DFT results

macedonite (TiPbO3), same cell size and shape as BaTiO3 by HSEsol -> calculated energy gap 3.1 eV
Al10WNb (space group P312) by PBE -> calculated energy gap 0.0 eV
ZrHfSe4 (space group Pc), -2% biaxial strain parallel to (010) by HSE06@PBE -> calculated energy gap 1.4 eV
BaSrTi2O6 (space group Pmm2), +2.4% uniaxial strain along [001], other dimensions held by SCAN -> calculated energy gap 2.5 eV; vs experiment: Ba0.5Sr0.5TiO3 (alloy, Pm-3m): optical gap 3.2 eV (film, spin-coated at 8000 rpm on Si, annealed at 850 C, Tauc plot from reflectance)